Calculations on the reaction O-H* + Ru(EtCp)2 → O-Ru(EtCp)* + EtCpH (Ru(EtCp)2 = bis(ethylcyclopentadienyl)ruthenium) at a full inhibitor layer of tris(dimethylamino)(methyl)silane (bound by SiMe(NMe2)3 + H* → SiC5H15N2* + C2H7N; 1.4 per nm²) on amorphous SiO2 film surface with an areal OH density of 4.1/nm² (at a gas pressure of 10 Pa, in a 1.45 nm² simulation cell) with transition-state theory on r2SCAN+rVV10 (remark: not checked against measurements; one patch of a glass that a learned potential made; the product can fall back, so it assumes a further step that takes 1 s; the slab has a lower form; with estimated vibrations) yield a log10 of the net rate per site in s⁻¹, ignoring competing reactions (150 °C) of -24.3, a log10 of the net rate per site in s⁻¹, ignoring competing reactions (250 °C) of -20.3 and a log10 of the net rate per site in s⁻¹, ignoring competing reactions (350 °C) of -16.9.